Relaxed structures from a DFT study of the reaction Ga-O-H* + SiMe3(NMe2) → Ga-O-SiMe3* + HNMe2 (next cycle's ligand exchange; following O-H* + GaMe3 → O-GaMe2* + CH4 and then O-GaMe2* + H2O → O-GaMe(OH)* + CH4 and then O-GaMe(OH)* + H2O → O-Ga(OH)2* + CH4; the grafted Ga is bonded to one O and one OH of the surface) on α-cristobalite SiO2(101) with 4.9 single silanols per nm²

They can include metastable forms, forms that only their symmetry keeps from distorting, and reference structures, such as a clean host or a free molecule. Many lattices were held, and may come from another functional. Learned potentials proposed many of the starting structures, and made any amorphous part.

A slab (5 C, 1 Ga, 32 H, 1 N, 66 O and 33 Si atoms), relaxed in r2SCAN+rVV10 with the first 40 atoms held:
138
Lattice="12.8567 0 0 -2.0524 12.6918 0 0 0 27.5" pbc="T T F"
H 7.08 2.814 6
H 3.353 5.987 6
H -0.375 9.16 6
H 8.755 12.333 6
H 1.73 0.184 6.474
H 10.859 3.357 6.474
H 7.132 6.53 6.474
H 3.405 9.703 6.474
O 5.86 1.102 7.332
O 2.133 4.275 7.332
O 11.262 7.448 7.332
O 7.535 10.621 7.332
Si 6.589 2.542 7.355
Si 2.862 5.715 7.355
Si -0.866 8.888 7.355
Si 8.264 12.061 7.355
Si 2.254 0.294 7.843
O 9.266 0.518 7.774
Si 11.383 3.467 7.843
O 5.539 3.691 7.774
Si 7.656 6.64 7.843
O 1.812 6.864 7.774
Si 3.929 9.813 7.843
O 10.942 10.037 7.774
O 0 2.816 7.898
O 9.129 5.989 7.898
O 5.402 9.162 7.898
O 1.675 12.335 7.898
Si 5.232 0.017 8.345
O 2.383 1.84 8.29
Si 1.505 3.19 8.345
O 11.512 5.013 8.29
Si 10.634 6.363 8.345
O 7.785 8.186 8.29
Si 6.907 9.536 8.345
O 4.058 11.358 8.29
O 7.806 2.577 8.414
O 4.078 5.75 8.414
O 0.351 8.923 8.414
O 9.48 12.096 8.414
Si 9.109 1.721 8.852
O 10.408 2.679 8.867
Si 5.379 4.893 8.855
O 6.68 5.851 8.864
Si 1.65 8.064 8.853
O 2.954 9.02 8.865
Si 10.781 11.237 8.855
O -0.775 12.195 8.865
O 5.209 0.664 9.825
O 1.521 3.855 9.809
O 10.65 7.007 9.824
O 6.925 10.177 9.827
O 1.456 7.469 10.342
O 10.587 10.655 10.349
O 8.943 1.144 10.357
O 5.21 4.321 10.357
O 0.081 2.188 11.232
Si 0.846 3.618 11.248
O 9.167 5.373 11.249
Si 4.538 0.456 11.279
Si 9.97 6.782 11.263
O 5.449 8.534 11.251
Si 6.255 9.935 11.268
O 1.73 11.722 11.309
O 3.547 1.673 11.64
O -0.194 4.818 11.562
O 8.962 8.001 11.589
O 5.24 11.155 11.6
Si 9.432 1.381 11.885
Si 5.66 4.548 11.898
Si 1.924 7.7 11.876
Si 11.081 10.872 11.881
O 3.394 7.08 12.132
O -0.317 10.24 12.124
O 10.896 0.786 12.179
O 7.128 3.936 12.188
O 2.057 9.265 12.223
O -1.651 12.443 12.23
O 9.511 2.948 12.252
O 5.789 6.119 12.258
O 5.763 0.501 12.354
Si 12.46 1.143 12.385
O 2.002 3.682 12.368
Si 8.678 4.324 12.39
O 11.123 6.795 12.399
Si 4.932 7.481 12.381
O 7.406 9.97 12.404
Si 1.225 10.643 12.431
Si -0.406 5.925 12.728
Si 8.741 9.115 12.748
Si 5.024 12.334 12.671
O 8.371 0.582 12.828
Si 3.301 2.805 12.792
O 4.597 3.784 12.84
O 0.866 6.92 12.827
O 10.007 10.115 12.835
O -0.117 1.816 13.84
O 5.139 8.167 13.848
O 8.941 4.987 13.859
O 1.464 11.225 13.892
H 0.809 1.802 14.141
O -0.76 5.185 14.139
O 4.634 11.636 14.137
O 2.91 2.177 14.215
H 9.865 4.966 14.154
H 6.033 8.103 14.213
O 8.396 8.389 14.166
H -0.339 4.334 14.312
H 8.807 7.534 14.34
H 5.023 10.786 14.395
H 3.585 1.606 14.719
H 7.383 2.69 14.972
H 5.277 4.299 15.103
Ga 2.756 11.702 15.063
O 4.62 0.746 15.433
H 7.943 1.092 15.489
H 6.839 4.988 15.572
C 7.68 2.095 15.839
C 5.843 4.721 15.938
H 5.345 1.22 15.951
H 5.339 5.645 16.241
H 2.841 9.647 16.162
H 8.588 2.543 16.273
O 3.305 10.484 16.259
N 6.576 2.008 16.797
H 3.557 2.77 17.209
H 6.991 0.025 17.389
Si 5.9 3.54 17.375
C 6.865 1.018 17.837
C 4.182 3.191 18.002
H 3.712 4.118 18.346
H 7.781 1.255 18.399
H 8.006 4.366 18.415
H 6.033 0.956 18.543
C 6.971 4.231 18.744
H 4.173 2.492 18.843
H 6.602 5.21 19.067
H 6.982 3.58 19.623

A slab (5 C, 1 Ga, 32 H, 1 N, 66 O and 33 Si atoms), relaxed in r2SCAN+rVV10 with the first 40 atoms held:
138
Lattice="12.8567 0 0 -2.0524 12.6918 0 0 0 27.5" pbc="T T F"
H 7.08 2.814 6
H 3.353 5.987 6
H -0.375 9.16 6
H 8.755 12.333 6
H 1.73 0.184 6.474
H 10.859 3.357 6.474
H 7.132 6.53 6.474
H 3.405 9.703 6.474
O 5.86 1.102 7.332
O 2.133 4.275 7.332
O 11.262 7.448 7.332
O 7.535 10.621 7.332
Si 6.589 2.542 7.355
Si 2.862 5.715 7.355
Si -0.866 8.888 7.355
Si 8.264 12.061 7.355
Si 2.254 0.294 7.843
O 9.266 0.518 7.774
Si 11.383 3.467 7.843
O 5.539 3.691 7.774
Si 7.656 6.64 7.843
O 1.812 6.864 7.774
Si 3.929 9.813 7.843
O 10.942 10.037 7.774
O 0 2.816 7.898
O 9.129 5.989 7.898
O 5.402 9.162 7.898
O 1.675 12.335 7.898
Si 5.232 0.017 8.345
O 2.383 1.84 8.29
Si 1.505 3.19 8.345
O 11.512 5.013 8.29
Si 10.634 6.363 8.345
O 7.785 8.186 8.29
Si 6.907 9.536 8.345
O 4.058 11.358 8.29
O 7.806 2.577 8.414
O 4.078 5.75 8.414
O 0.351 8.923 8.414
O 9.48 12.096 8.414
Si 9.108 1.72 8.848
Si 1.646 8.064 8.846
Si 10.775 11.24 8.841
O 10.409 2.678 8.865
Si 5.377 4.891 8.858
O 6.681 5.847 8.867
O 2.955 9.014 8.871
O -0.772 12.186 8.87
O 5.28 0.653 9.83
O 1.579 3.839 9.819
O 10.672 7.002 9.828
O 6.909 10.136 9.851
O 8.948 1.13 10.341
O 1.398 7.471 10.328
O 10.514 10.663 10.326
O 5.188 4.314 10.357
O 0.206 2.067 11.156
O 9.267 5.313 11.248
O 1.932 11.554 11.204
Si 4.691 0.318 11.295
Si 0.953 3.5 11.259
Si 10.059 6.721 11.291
Si 6.359 9.871 11.35
O 5.592 8.445 11.376
O -0.108 4.655 11.643
O 3.617 1.456 11.705
O 9.059 7.916 11.698
Si 1.974 7.599 11.83
O -0.238 10.146 11.806
Si -1.701 10.819 11.797
O 5.342 11.052 11.779
Si 9.493 1.343 11.851
Si 5.712 4.454 11.886
O 3.45 6.964 11.908
O 7.199 3.842 12.046
O 10.966 0.708 12.052
O 9.624 2.908 12.224
O -1.555 12.368 12.236
Si 12.516 1.058 12.305
O 5.81 6 12.346
O 2.099 9.14 12.303
Si 1.264 10.535 12.275
O 5.866 0.364 12.402
O 2.109 3.494 12.388
Si 8.728 4.247 12.35
O 11.254 6.7 12.385
Si 4.943 7.362 12.399
O 7.584 9.916 12.407
O 8.467 0.592 12.834
Si 3.419 2.632 12.802
O 4.708 3.608 12.837
Si -0.308 5.808 12.757
O 0.983 6.785 12.828
Si 8.903 9.078 12.816
Si 5.163 12.266 12.845
O 10.202 10.046 12.853
O 1.252 11.222 13.714
O -0.132 1.784 13.757
O 8.848 4.886 13.842
O 4.99 7.905 13.921
H 0.775 1.755 14.098
H 9.743 5.034 14.172
O -0.623 5.127 14.206
H 4.342 8.564 14.234
O 3.037 2.032 14.265
H -0.399 4.19 14.279
O 8.803 8.476 14.321
O 5.037 11.764 14.374
H 8.116 7.819 14.475
H -0.597 9.404 14.586
H 4.526 10.952 14.574
H 3.573 1.353 14.708
H 0.834 8.372 14.804
H -1.596 11.643 14.811
O 3.419 9.796 15.243
C 0.014 8.877 15.32
Ga 1.953 10.939 15.338
H 1.652 0.075 15.477
C -1.239 12.112 15.73
H -0.6 8.124 15.822
H 5.235 0.089 16.025
H 0.001 0.052 16.104
H 3.849 9.669 16.095
O 2.249 12.552 16.123
N 0.566 9.84 16.326
H 10.174 9.358 16.52
H 1.962 8.365 16.918
Si -0.784 10.879 17.026
C 1.259 9.059 17.384
C 10.651 9.75 17.423
H 0.537 8.478 17.968
H 9.894 10.327 17.965
H 10.93 8.906 18.061
H 1.798 9.73 18.055
H 0.855 12.22 18.289
C -0.076 11.698 18.535
H -0.788 12.449 18.892
H 0.108 11.004 19.358

A slab (1 Ga, 17 H, 66 O and 32 Si atoms), relaxed in r2SCAN+rVV10 with the first 40 atoms held:
116
Lattice="12.8567 0 0 -2.0524 12.6918 0 0 0 27.5" pbc="T T F"
H 7.08 2.814 6
H 3.353 5.987 6
H -0.375 9.16 6
H 8.755 12.333 6
H 1.73 0.184 6.474
H 10.859 3.357 6.474
H 7.132 6.53 6.474
H 3.405 9.703 6.474
O 5.86 1.102 7.332
O 2.133 4.275 7.332
O 11.262 7.448 7.332
O 7.535 10.621 7.332
Si 6.589 2.542 7.355
Si 2.862 5.715 7.355
Si -0.866 8.888 7.355
Si 8.264 12.061 7.355
Si 2.254 0.294 7.843
O 9.266 0.518 7.774
Si 11.383 3.467 7.843
O 5.539 3.691 7.774
Si 7.656 6.64 7.843
O 1.812 6.864 7.774
Si 3.929 9.813 7.843
O 10.942 10.037 7.774
O 0 2.816 7.898
O 9.129 5.989 7.898
O 5.402 9.162 7.898
O 1.675 12.335 7.898
Si 5.232 0.017 8.345
O 2.383 1.84 8.29
Si 1.505 3.19 8.345
O 11.512 5.013 8.29
Si 10.634 6.363 8.345
O 7.785 8.186 8.29
Si 6.907 9.536 8.345
O 4.058 11.358 8.29
O 7.806 2.577 8.414
O 4.078 5.75 8.414
O 0.351 8.923 8.414
O 9.48 12.096 8.414
Si 1.646 8.063 8.848
Si 10.779 11.238 8.849
Si 9.108 1.72 8.851
O 10.409 2.675 8.867
Si 5.377 4.896 8.861
O 6.684 5.846 8.865
O 2.954 9.015 8.868
O -0.773 12.192 8.866
O 5.253 0.662 9.828
O 1.548 3.823 9.828
O 10.643 7.003 9.827
O 6.961 10.145 9.837
O 1.404 7.463 10.326
O 10.565 10.656 10.337
O 8.929 1.138 10.353
O 5.18 4.373 10.38
O 0.092 2.147 11.223
O 1.764 11.644 11.185
Si 4.57 0.38 11.261
Si 0.888 3.559 11.272
O 9.222 5.329 11.261
Si 9.999 6.751 11.282
O 5.521 8.449 11.254
Si 6.316 9.856 11.28
O -0.132 4.764 11.61
O 8.981 7.952 11.646
O 5.285 11.075 11.588
O 3.58 1.58 11.662
Si 1.916 7.657 11.846
Si 9.433 1.352 11.879
Si 5.655 4.546 11.923
Si 11.094 10.855 11.854
O 3.385 7.012 12.018
O -0.302 10.197 12.026
O 10.898 0.74 12.136
O 7.133 3.929 12.119
O 2.081 9.219 12.215
O -1.62 12.419 12.229
O 9.504 2.909 12.276
Si 1.233 10.599 12.325
O 5.761 0.362 12.379
Si 12.457 1.102 12.367
O 2.033 3.553 12.412
Si 8.676 4.295 12.391
O 5.748 6.095 12.397
O 11.177 6.757 12.387
Si 4.888 7.466 12.389
O 7.445 9.897 12.434
Si 5.066 12.249 12.654
O 8.378 0.534 12.821
Si 3.359 2.711 12.815
Si -0.372 5.886 12.755
O 0.898 6.889 12.842
Si 8.808 9.081 12.804
O 10.047 10.113 12.831
O 4.632 3.711 12.854
O -0.165 1.774 13.833
O 5.014 8.271 13.794
O 1.458 11.27 13.755
O 8.844 4.95 13.867
O 4.727 11.486 14.117
H 0.735 1.705 14.186
O 3.023 2.056 14.25
H 9.746 5.069 14.195
O -0.712 5.17 14.177
H -0.363 4.282 14.319
O 8.716 8.437 14.281
H 5.189 10.643 14.272
H 8.157 7.663 14.404
H 4.267 8.499 14.379
H 3.643 1.462 14.723
Ga 2.844 11.338 14.898
O 3.342 9.722 15.568
O 4.684 0.265 15.661
H 2.639 9.277 16.05
H 5.393 0.55 16.244

A slab (1 Ga, 17 H, 66 O and 32 Si atoms), relaxed in r2SCAN+rVV10 with the first 40 atoms held:
116
Lattice="12.8567 0 0 -2.0524 12.6918 0 0 0 27.5" pbc="T T F"
H 7.08 2.814 6
H 3.353 5.987 6
H -0.375 9.16 6
H 8.755 12.333 6
H 1.73 0.184 6.474
H 10.859 3.357 6.474
H 7.132 6.53 6.474
H 3.405 9.703 6.474
O 5.86 1.102 7.332
O 2.133 4.275 7.332
O 11.262 7.448 7.332
O 7.535 10.621 7.332
Si 6.589 2.542 7.355
Si 2.862 5.715 7.355
Si -0.866 8.888 7.355
Si 8.264 12.061 7.355
Si 2.254 0.294 7.843
O 9.266 0.518 7.774
Si 11.383 3.467 7.843
O 5.539 3.691 7.774
Si 7.656 6.64 7.843
O 1.812 6.864 7.774
Si 3.929 9.813 7.843
O 10.942 10.037 7.774
O 0 2.816 7.898
O 9.129 5.989 7.898
O 5.402 9.162 7.898
O 1.675 12.335 7.898
Si 5.232 0.017 8.345
O 2.383 1.84 8.29
Si 1.505 3.19 8.345
O 11.512 5.013 8.29
Si 10.634 6.363 8.345
O 7.785 8.186 8.29
Si 6.907 9.536 8.345
O 4.058 11.358 8.29
O 7.806 2.577 8.414
O 4.078 5.75 8.414
O 0.351 8.923 8.414
O 9.48 12.096 8.414
Si 1.645 8.063 8.847
Si 9.108 1.721 8.853
O 10.41 2.675 8.868
Si 5.378 4.897 8.863
O 6.685 5.845 8.864
O 2.954 9.014 8.869
Si 10.779 11.238 8.85
O -0.774 12.193 8.866
O 5.248 0.659 9.829
O 1.544 3.82 9.829
O 10.654 7.004 9.824
O 6.969 10.147 9.836
O 1.394 7.46 10.323
O 10.562 10.66 10.339
O 8.926 1.15 10.36
O 5.184 4.388 10.387
O 0.089 2.14 11.226
O 9.225 5.314 11.233
O 5.523 8.448 11.239
O 1.747 11.65 11.191
Si 4.564 0.38 11.263
Si 0.881 3.554 11.272
Si 9.996 6.741 11.269
Si 6.319 9.855 11.276
O -0.143 4.758 11.607
O 8.97 7.936 11.624
O 5.285 11.072 11.577
O 3.581 1.588 11.662
Si 1.902 7.659 11.843
Si 9.414 1.354 11.892
Si 5.643 4.568 11.936
Si 11.077 10.85 11.863
O 3.373 7.017 12.013
O -0.316 10.202 12.04
O 7.124 3.964 12.148
O 10.884 0.753 12.151
O 2.064 9.221 12.21
O -1.645 12.413 12.247
O 9.478 2.909 12.306
Si 1.222 10.603 12.333
O 5.754 0.355 12.38
Si 12.445 1.103 12.375
O 2.024 3.555 12.414
Si 8.675 4.311 12.389
O 5.726 6.114 12.422
O 11.163 6.749 12.386
Si 4.871 7.488 12.381
O 7.443 9.886 12.434
Si 5.054 12.233 12.657
O 8.362 0.524 12.825
Si 3.353 2.717 12.815
Si -0.382 5.881 12.751
O 0.886 6.886 12.84
Si 8.796 9.051 12.796
O 10.029 10.094 12.828
O 4.62 3.724 12.857
O -0.169 1.786 13.836
O 8.889 5.014 13.844
O 4.964 8.361 13.752
O 1.458 11.264 13.765
O 4.711 11.441 14.102
H 0.735 1.72 14.182
O 3.018 2.062 14.25
H 9.801 5.048 14.168
O -0.726 5.16 14.17
O 8.676 8.361 14.249
H 5.115 10.556 14.195
H -0.385 4.267 14.303
H 8.465 7.421 14.287
H 4.245 8.457 14.399
H 3.641 1.467 14.722
Ga 2.842 11.345 14.912
O 4.686 0.29 15.638
O 3.311 9.747 15.638
H 2.594 9.327 16.122
H 5.362 0.571 16.26

A slab (3 C, 1 Ga, 25 H, 66 O and 33 Si atoms), relaxed in r2SCAN+rVV10 with the first 40 atoms held:
128
Lattice="12.8567 0 0 -2.0524 12.6918 0 0 0 27.5" pbc="T T F"
H 7.08 2.814 6
H 3.353 5.987 6
H -0.375 9.16 6
H 8.755 12.333 6
H 1.73 0.184 6.474
H 10.859 3.357 6.474
H 7.132 6.53 6.474
H 3.405 9.703 6.474
O 5.86 1.102 7.332
O 2.133 4.275 7.332
O 11.262 7.448 7.332
O 7.535 10.621 7.332
Si 6.589 2.542 7.355
Si 2.862 5.715 7.355
Si -0.866 8.888 7.355
Si 8.264 12.061 7.355
Si 2.254 0.294 7.843
O 9.266 0.518 7.774
Si 11.383 3.467 7.843
O 5.539 3.691 7.774
Si 7.656 6.64 7.843
O 1.812 6.864 7.774
Si 3.929 9.813 7.843
O 10.942 10.037 7.774
O 0 2.816 7.898
O 9.129 5.989 7.898
O 5.402 9.162 7.898
O 1.675 12.335 7.898
Si 5.232 0.017 8.345
O 2.383 1.84 8.29
Si 1.505 3.19 8.345
O 11.512 5.013 8.29
Si 10.634 6.363 8.345
O 7.785 8.186 8.29
Si 6.907 9.536 8.345
O 4.058 11.358 8.29
O 7.806 2.577 8.414
O 4.078 5.75 8.414
O 0.351 8.923 8.414
O 9.48 12.096 8.414
Si 1.646 8.065 8.845
Si 9.107 1.719 8.857
O 10.409 2.674 8.867
Si 5.377 4.895 8.86
O 6.683 5.846 8.865
O 2.956 9.014 8.869
Si 10.779 11.238 8.851
O -0.774 12.193 8.865
O 5.247 0.669 9.824
O 1.541 3.821 9.828
O 10.654 6.997 9.828
O 6.969 10.151 9.834
O 1.398 7.468 10.324
O 10.567 10.654 10.338
O 8.924 1.148 10.365
O 5.177 4.374 10.379
O 0.091 2.132 11.224
O 9.246 5.294 11.246
O 5.544 8.439 11.233
O 1.77 11.635 11.168
Si 4.57 0.374 11.259
Si 0.881 3.547 11.271
Si 10.008 6.727 11.278
Si 6.331 9.854 11.277
O -0.145 4.747 11.614
O 8.975 7.914 11.638
O 5.282 11.05 11.593
O 3.572 1.568 11.669
Si 1.915 7.661 11.84
Si 9.412 1.334 11.902
Si 5.646 4.539 11.924
Si 11.09 10.843 11.86
O 3.387 7.013 11.996
O -0.299 10.202 12.032
O 10.887 0.74 12.149
O 7.13 3.94 12.121
O 2.072 9.217 12.231
O -1.639 12.407 12.245
O 9.476 2.887 12.328
Si 1.239 10.61 12.327
O 5.767 0.36 12.367
Si 12.447 1.095 12.374
O 2.03 3.553 12.406
Si 8.675 4.29 12.391
O 5.733 6.087 12.408
O 11.177 6.743 12.394
Si 4.893 7.466 12.355
O 7.461 9.88 12.428
Si 5.044 12.213 12.672
O 8.366 0.493 12.834
Si 3.349 2.703 12.816
Si -0.368 5.873 12.756
O 0.904 6.874 12.83
Si 8.811 9.044 12.798
O 10.05 10.078 12.827
O 4.626 3.701 12.852
O 4.982 8.35 13.728
O 1.471 11.309 13.738
O -0.165 1.778 13.833
O 8.855 4.998 13.848
O 4.667 11.419 14.106
H 0.74 1.715 14.178
H 9.76 5.047 14.189
O -0.692 5.164 14.186
H 5.009 10.505 14.177
O 3.004 2.067 14.255
H -0.358 4.267 14.314
H 8.42 7.442 14.297
O 8.69 8.366 14.258
H 4.398 8.143 14.469
H 3.637 1.486 14.739
H 2.669 6.865 14.833
H 0.317 8.788 14.753
Ga 2.796 11.385 14.955
O 4.683 0.369 15.603
C 0.387 8.912 15.837
O 3.142 9.856 15.813
C 2.79 7.036 15.909
H -0.026 9.895 16.085
H 3.841 6.888 16.182
H 5.296 0.628 16.296
H -0.264 8.158 16.293
H 2.225 6.237 16.402
Si 2.138 8.707 16.446
C 2.193 8.833 18.304
H 1.811 9.801 18.643
H 3.218 8.732 18.676
H 1.587 8.055 18.778

A slab (3 C, 1 Ga, 25 H, 66 O and 33 Si atoms), relaxed in r2SCAN+rVV10 with the first 40 atoms held:
128
Lattice="12.8567 0 0 -2.0524 12.6918 0 0 0 27.5" pbc="T T F"
H 7.08 2.814 6
H 3.353 5.987 6
H -0.375 9.16 6
H 8.755 12.333 6
H 1.73 0.184 6.474
H 10.859 3.357 6.474
H 7.132 6.53 6.474
H 3.405 9.703 6.474
O 5.86 1.102 7.332
O 2.133 4.275 7.332
O 11.262 7.448 7.332
O 7.535 10.621 7.332
Si 6.589 2.542 7.355
Si 2.862 5.715 7.355
Si -0.866 8.888 7.355
Si 8.264 12.061 7.355
Si 2.254 0.294 7.843
O 9.266 0.518 7.774
Si 11.383 3.467 7.843
O 5.539 3.691 7.774
Si 7.656 6.64 7.843
O 1.812 6.864 7.774
Si 3.929 9.813 7.843
O 10.942 10.037 7.774
O 0 2.816 7.898
O 9.129 5.989 7.898
O 5.402 9.162 7.898
O 1.675 12.335 7.898
Si 5.232 0.017 8.345
O 2.383 1.84 8.29
Si 1.505 3.19 8.345
O 11.512 5.013 8.29
Si 10.634 6.363 8.345
O 7.785 8.186 8.29
Si 6.907 9.536 8.345
O 4.058 11.358 8.29
O 7.806 2.577 8.414
O 4.078 5.75 8.414
O 0.351 8.923 8.414
O 9.48 12.096 8.414
Si 9.107 1.719 8.856
O 10.408 2.675 8.867
Si 5.378 4.894 8.856
O 6.681 5.849 8.864
Si 1.651 8.065 8.851
O 2.954 9.022 8.865
Si 10.78 11.237 8.855
O -0.775 12.194 8.865
O 5.217 0.661 9.828
O 1.515 3.84 9.817
O 10.652 7.005 9.824
O 6.94 10.185 9.82
O 1.464 7.469 10.338
O 10.585 10.652 10.349
O 8.928 1.147 10.363
O 5.192 4.338 10.362
O 0.064 2.178 11.243
O 9.185 5.345 11.236
O 5.451 8.522 11.206
Si 6.256 9.924 11.249
Si 4.528 0.448 11.273
Si 0.838 3.604 11.257
Si 9.97 6.764 11.26
O 1.691 11.727 11.274
O 3.56 1.681 11.637
O -0.196 4.807 11.574
O 8.947 7.973 11.584
O 5.231 11.137 11.573
Si 9.402 1.366 11.9
Si 5.65 4.56 11.902
Si 1.923 7.709 11.873
Si 11.063 10.862 11.886
O 3.396 7.103 12.144
O -0.332 10.239 12.139
O 10.869 0.772 12.183
O 7.119 3.945 12.163
O 2.048 9.278 12.213
O -1.678 12.432 12.242
O 9.482 2.929 12.284
O 5.782 6.13 12.277
O 5.732 0.449 12.372
Si 12.431 1.132 12.392
O 1.992 3.658 12.382
Si 8.667 4.319 12.388
O 11.119 6.788 12.398
Si 4.937 7.5 12.367
O 7.396 9.952 12.395
Si 1.212 10.654 12.412
Si -0.408 5.925 12.731
Si 8.727 9.089 12.741
Si 5.003 12.291 12.668
O 8.338 0.552 12.835
Si 3.31 2.807 12.794
O 0.86 6.925 12.809
O 9.992 10.09 12.83
O 4.591 3.8 12.852
O 8.913 5.016 13.843
O 5.176 8.245 13.805
O -0.155 1.802 13.85
O 1.476 11.267 13.859
O 4.613 11.51 14.103
H 0.765 1.777 14.161
O 2.929 2.158 14.216
H 9.825 4.975 14.169
O -0.748 5.203 14.152
H 6.074 8.169 14.161
O 8.372 8.359 14.154
H -0.318 4.36 14.339
H 8.736 7.478 14.302
H 4.97 10.617 14.252
H 3.607 1.63 14.72
H 1.723 8.03 14.948
Ga 2.787 11.63 15.041
O 4.753 0.708 15.411
H 3.215 7.424 15.673
C 2.208 7.789 15.898
H 5.153 0.96 16.247
H 0.083 10.229 16.256
O 3.201 10.453 16.301
H 1.641 6.97 16.35
Si 2.259 9.291 16.998
C 0.525 9.954 17.221
H -0.134 9.209 17.678
H 0.511 10.841 17.861
H 4.046 8.516 18.524
C 3.021 8.879 18.646
H 2.451 8.099 19.161
H 3.054 9.756 19.298

A slab (3 C, 1 Ga, 25 H, 66 O and 33 Si atoms), relaxed in r2SCAN+rVV10 with the first 40 atoms held:
128
Lattice="12.8567 0 0 -2.0524 12.6918 0 0 0 27.5" pbc="T T F"
H 7.08 2.814 6
H 3.353 5.987 6
H -0.375 9.16 6
H 8.755 12.333 6
H 1.73 0.184 6.474
H 10.859 3.357 6.474
H 7.132 6.53 6.474
H 3.405 9.703 6.474
O 5.86 1.102 7.332
O 2.133 4.275 7.332
O 11.262 7.448 7.332
O 7.535 10.621 7.332
Si 6.589 2.542 7.355
Si 2.862 5.715 7.355
Si -0.866 8.888 7.355
Si 8.264 12.061 7.355
Si 2.254 0.294 7.843
O 9.266 0.518 7.774
Si 11.383 3.467 7.843
O 5.539 3.691 7.774
Si 7.656 6.64 7.843
O 1.812 6.864 7.774
Si 3.929 9.813 7.843
O 10.942 10.037 7.774
O 0 2.816 7.898
O 9.129 5.989 7.898
O 5.402 9.162 7.898
O 1.675 12.335 7.898
Si 5.232 0.017 8.345
O 2.383 1.84 8.29
Si 1.505 3.19 8.345
O 11.512 5.013 8.29
Si 10.634 6.363 8.345
O 7.785 8.186 8.29
Si 6.907 9.536 8.345
O 4.058 11.358 8.29
O 7.806 2.577 8.414
O 4.078 5.75 8.414
O 0.351 8.923 8.414
O 9.48 12.096 8.414
Si 1.645 8.063 8.848
Si 9.108 1.721 8.853
O 10.41 2.675 8.867
Si 5.377 4.897 8.863
O 6.685 5.845 8.864
O 2.954 9.013 8.869
Si 10.779 11.238 8.85
O -0.774 12.193 8.865
O 5.249 0.659 9.828
O 1.546 3.823 9.828
O 10.649 6.999 9.827
O 6.969 10.144 9.836
O 1.393 7.462 10.324
O 10.563 10.657 10.337
O 8.925 1.152 10.36
O 5.181 4.39 10.389
O 0.095 2.14 11.223
O 9.231 5.303 11.246
O 5.525 8.438 11.237
O 1.753 11.647 11.196
Si 4.568 0.377 11.263
Si 0.883 3.556 11.27
Si 9.996 6.734 11.274
Si 6.316 9.849 11.273
O -0.143 4.757 11.607
O 8.967 7.927 11.631
O 5.273 11.058 11.569
O 3.582 1.585 11.656
Si 1.899 7.659 11.845
Si 9.416 1.346 11.893
Si 5.64 4.565 11.937
Si 11.078 10.849 11.861
O 3.37 7.015 12.011
O -0.315 10.201 12.04
O 10.89 0.754 12.142
O 7.121 3.963 12.146
O 2.062 9.219 12.216
O -1.64 12.413 12.243
O 9.467 2.896 12.324
Si 1.222 10.603 12.34
O 5.764 0.36 12.375
Si 12.45 1.103 12.371
O 2.027 3.557 12.411
Si 8.671 4.303 12.401
O 5.718 6.109 12.433
O 11.165 6.748 12.39
Si 4.867 7.485 12.379
O 7.439 9.881 12.432
Si 5.053 12.219 12.651
O 8.376 0.493 12.816
Si 3.35 2.71 12.811
Si -0.382 5.878 12.753
O 0.886 6.883 12.841
Si 8.795 9.051 12.796
O 10.027 10.095 12.824
O 4.619 3.717 12.86
O 4.953 8.374 13.745
O -0.166 1.785 13.832
O 1.451 11.266 13.771
O 8.875 5.011 13.854
O 4.704 11.427 14.091
H 0.736 1.716 14.182
O 3.015 2.046 14.242
H 9.784 5.053 14.185
O -0.723 5.155 14.172
H 5.078 10.527 14.171
H -0.382 4.262 14.306
H 8.425 7.443 14.298
O 8.682 8.371 14.254
H 4.244 8.428 14.406
H 3.623 1.403 14.677
H 6.35 2.807 14.76
Ga 2.837 11.386 14.919
H 7.648 1.637 15.03
C 6.9 2.258 15.532
O 4.756 0.349 15.594
O 3.287 9.803 15.682
H 7.441 2.995 16.134
H 2.555 9.39 16.15
Si 5.742 1.247 16.585
H 4.03 2.998 16.893
H 5.275 12.101 17.119
C 4.624 2.368 17.563
C 6.699 0.096 17.696
H 3.93 1.796 18.185
H 5.198 3.029 18.219
H 3.98 12.182 18.318
H 7.36 0.654 18.366
